DFT results

[PBE] GeSi₃O₈ (P312): energy relative to the P3 order = -0.717 meV/atom